First-principles data

KMoCl6 (C2)
functional: r2SCAN+U+rVV10
crystallographic density Dx: 2.58 g/cc
E_hull (compound itself excluded from the hull): 25 meV atom⁻¹

CdTeO4 (I41md)
functional: r2SCAN+rVV10
atomic volume: 12.7 Å3/atom

Ruddlesden-Popper Cs2CdCl4
functional: HSEsol
calculated lowest direct bandgap: 5.05 eV
crystallographic density Dx: 3.77 g/cc
E_hull (compound itself excluded from the hull): -6 meV atom⁻¹

CdAs2O6 (P-31m)
functional: hybrid DFT (HSE06)
Heyd–Scuseria–Ernzerhof (HSE06) bulk modulus B: 151 GPa
HSE06 shear modulus G: 69 GPa
E (HSE06): 179 GPa